Computed values

Task: estimate the r2SCAN meta-GGA result for Cs2PbGeO4 in C2, monoclinic.
Answer: volume 24.7 A^3/atom